| crystal | symmetry | functional | result |
|---|---|---|---|
| InSnF3 | R-3 | DFT-r2SCAN | maximum eigenvalue of the hole effective-mass tensor 0.96 m_0; separation ΔE between the top valence band and the next lower band at the hole band edge 0.84 eV; smallest splitting between the lowest and next conduction bands near the conduction band minimum 0.77 eV; smallest energy separation to the next band among states near the valence band maximum 0.39 eV; energy of the lowest opposite-spin conduction state above the conduction band minimum 0.00 eV; splitting between the spin-up and spin-down valence band maxima 0.00 eV |
| ZnGa$_2$I$_4$ (zinc gallium iodide) | P2$_1$, monoclinic | r2SCAN+rVV10 | maximum eigenvalue of the hole effective-mass tensor 1.05 m_0; separation ΔE between the top valence band and the next lower band at the hole band edge 0.43 eV; smallest splitting between the lowest and next conduction bands near the conduction band minimum 0.09 eV; smallest energy separation to the next band among states near the valence band maximum 0.31 eV; energy of the lowest opposite-spin conduction state above the conduction band minimum 0.00 eV; splitting between the spin-up and spin-down valence band maxima 0.00 eV |
| K2SiCl6 | Fm-3m | r2SCAN+rVV10 | maximum eigenvalue of the hole effective-mass tensor 1.82 m_0; separation ΔE between the top valence band and the next lower band at the hole band edge 0.00 eV; smallest splitting between the lowest and next conduction bands near the conduction band minimum 3.03 eV; smallest energy separation to the next band among states near the valence band maximum 0.00 eV |
| Sn$_2$OIF | Cmme, orthorhombic | r2SCAN+rVV10 | maximum eigenvalue of the hole effective-mass tensor 2.00 m_0; separation ΔE between the top valence band and the next lower band at the hole band edge 0.16 eV; smallest splitting between the lowest and next conduction bands near the conduction band minimum 0.02 eV; smallest energy separation to the next band among states near the valence band maximum 0.00 eV |
| TlInF6 | R-3 | DFT-r2SCAN | maximum eigenvalue of the hole effective-mass tensor 5.08 m_0; separation ΔE between the top valence band and the next lower band at the hole band edge 0.00 eV; smallest splitting between the lowest and next conduction bands near the conduction band minimum 5.00 eV; smallest energy separation to the next band among states near the valence band maximum 0.00 eV |
| Ga$_2$I$_3$ (gallium iodide) | P2$_1$/c, monoclinic | r2SCAN+rVV10 | maximum eigenvalue of the hole effective-mass tensor 4.43 m_0; separation ΔE between the top valence band and the next lower band at the hole band edge 0.26 eV; smallest splitting between the lowest and next conduction bands near the conduction band minimum 0.00 eV; smallest energy separation to the next band among states near the valence band maximum 0.00 eV; energy of the lowest opposite-spin conduction state above the conduction band minimum 0.00 eV; splitting between the spin-up and spin-down valence band maxima 0.00 eV |
| huanzalaite (MgWO$_4$) | - | DFT-r2SCAN | maximum eigenvalue of the hole effective-mass tensor 4.85 m_0; separation ΔE between the top valence band and the next lower band at the hole band edge 0.21 eV; smallest splitting between the lowest and next conduction bands near the conduction band minimum 0.31 eV; smallest energy separation to the next band among states near the valence band maximum 0.00 eV |
| Pb$_2$MgWO$_6$ (lead magnesium tungsten oxide) | Fm$\bar{3}$m, cubic | r2SCAN+rVV10 | maximum eigenvalue of the hole effective-mass tensor 0.52 m_0; separation ΔE between the top valence band and the next lower band at the hole band edge 0.26 eV; smallest splitting between the lowest and next conduction bands near the conduction band minimum 0.00 eV; smallest energy separation to the next band among states near the valence band maximum 0.16 eV |